DFT results

[LDA] zincblende Al0.75Sc0.25N with 4.17% of the cations replaced by Mg and 4.17% of the anions by O, fully relaxed, single Al34Sc12Mg2N46O2 SQS (remark: not checked against measurements): energy above the wurtzite phase = 101.1 meV per formula unit
[PBEsol on rescaled r2SCAN geometries] Ir [Fm-3m, No. 225], Ti on one Ir site paired with O displaced from the center of a second, vacant Ir site, cell with 108 lattice sites, actual separation 4.29 Å, nominal site separation 4.72 Å, 1 bridging host atom, O 3-fold coordinated to Ir (remark: the same calculation in r2SCAN missed its lab check on indium's pairs in Cu and Ag; may include binding to the vacancy beside O; the interaction reaches far, so further shells and periodic images may matter): pair binding energy (positive when binding is favorable) = 0.044 eV
[HSE] Ge, F at an interstitial site (F(i)), global-minimum configuration found for each charge state: ΔE_form at ε_vol = -1.5% (hydrostatic), q = -1, E_F at VBM = 43 meV, ΔE_form at ε_vol = +1.5% (hydrostatic), q = -1, E_F at VBM = -40 meV, formation energy shift for q = -1 at E_F = E_V under -2% in-plane biaxial strain on (001), energetically preferred orientation = -25 meV, formation energy shift for q = -1 at E_F = E_V under +2% in-plane biaxial strain on (001), energetically preferred orientation = -246 meV, E_form(ε = -1%) − E_form(ε = 0), uniaxial σ ∥ [110], q = -1, E_F = E_V, lowest-energy orientation = -51 meV, E_form(ε = +1%) − E_form(ε = 0), uniaxial σ ∥ [110], q = -1, E_F = E_V, lowest-energy orientation = -61 meV
[HSE06 on r2SCAN geometries] amorphous In-Ga-Zn-O (In:Ga:Zn = 10:1:1), O atom (bonded to 2 In and 1 Ga; 3.14 Å from the defect) at an O vacancy (charge +2; the missing O was bonded to 3 In; nearest metals In at 2.4 Å, In at 2.6 Å, In at 2.9 Å, In at 2.9 Å and Zn at 3.2 Å) (remark: such values missed their lab check; a learned potential made the glass; the sign means little, as η is near 1): ¹⁷O quadrupolar coupling constant C_Q = 4.74 MHz
[LAK on r2SCAN geometries] amorphous InGaZnO4 of low density (4.75 g/cm³), Zn atom (neighbours O at 1.89, 1.91, 2.04 and 2.12 Å; nearest metal Ga at 3.05 Å; 2.32 Å from the defect) at interstitial H (charge +1; as a hydroxyl; nearest metals Zn at 2.3 Å, Zn at 2.4 Å, In at 2.6 Å, Zn at 2.7 Å and Ga at 2.9 Å) (remark: such values missed their lab check; a learned potential made the glass): electric quadrupole interaction constant C_Q(⁶⁷Zn) = 29.8 MHz, electric field gradient asymmetry parameter = 0.46
[r2SCAN+rVV10] otherwise H-terminated Si(001)-(2×1), reaction PH3(g) → PH2* + H* (dissociative adsorption) at the two atoms of one dimer (bare Ge and bare Ge), surface cell area 2.36 nm² (remark: this method missed its lab check on barriers): activation barrier relative to the adsorbed state = 0.74 eV, ΔE_TS with reactants at infinite separation as reference = -0.24 eV, reverse activation barrier E_a(rev) = 1.61 eV
[rev-vdW-DF2//r2SCAN+rVV10] clean silicon (100) surface with buckled Si-Si dimers and p(2×2) periodicity, etch step (*Si)2(*SiF)SiF → the surface without it + SiF2(g) (SiF2 leaving, with its neighbour's F; once the site has reacted with 1 F2), surface unit cell of 1.18 nm² (remark: r2SCAN+rVV10 missed its lab check on desorption; for the first to leave a perfect terrace; other bonds change too): ΔE_r for forming the separated products = 4.08 eV
[r2SCAN-D4//ωB97X-D3(BJ)] gas-phase dissociative electron attachment e⁻ + Ta(O)Me2 → TaMe2 + O⁻ (remark: not checked against measurements): thermodynamic energy threshold E_thr at 0 K = 6.93 eV
[LAK on r2SCAN geometries] amorphous In-Ga-Zn-O (In:Ga:Zn = 4:2:3), Ga atom (bonded to 4 O; 2.83 Å from the defect) at interstitial H (charge -1; as a hydroxyl; nearest metals Zn at 2.6 Å, In at 2.6 Å, In at 2.7 Å, Ga at 2.8 Å and Ga at 3.1 Å) (remark: such values missed their lab check; a learned potential made the glass; it may ionize in a larger cell; metals trap two of the electrons, and in HSE06 such forms are almost never as stable as charge +1): ⁷¹Ga NMR quadrupolar coupling parameter C_Q = 12.9 MHz
[binary-encounter-Bethe (BEB) theory on Hartree-Fock orbitals with an ωB97M-V threshold] gaseous MgI2, name: magnesium diiodide (remark: not checked against measurements): electron-impact total ionization cross section (TICS) at 70 eV = 13.2 Å², electron-impact total ionization cross section (TICS) at 100 eV = 11.8 Å², electron-impact total ionization cross section (TICS) at 200 eV = 8.36 Å², electron-impact total ionization cross section (TICS) at 500 eV = 4.50 Å², electron-impact total ionization cross section (TICS) at 1000 eV = 2.63 Å²
[rev-vdW-DF2//r2SCAN+rVV10] ZrF4 (amorphous), reaction Zr* + 4 F* + Hhfac(g) → Zr vacancy + ZrF3(hfac)(g) + HF(g) at a top Zr atom (originally bonded to 6 F), surface unit cell of 1.39 nm² (remark: r2SCAN+rVV10 missed its lab check on which materials etch; one site of one small amorphous model): overall reaction energy per removed atom = 2.41 eV
[ωB97M-V//ωB97X-D3(BJ)] gaseous GeMeI, name: iodo(methyl)germanium: spin multiplicity of the ground state = 1